Simulation summary

Si occupying Ni sites at the coincidence-lattice interface of NiAl(110) against Ta-terminated TaN(0001) (WC structure), one impurity atom per 1.51 nm², near-coincidence match of 13:20 surface cells, in-plane rotation 16.1°, misfit accommodated by straining TaN 1.5% and -0.6%
functional: DFT-r2SCAN
remark: not checked against measurements; an idealized interface, with no sites tried inside the TaN; the host has moments that may be an artifact; the conductor would break within itself first
ΔEFS of a substitutional solute, bulk NiAl site to NiAl fracture surface (negative if bound): -1.44 eV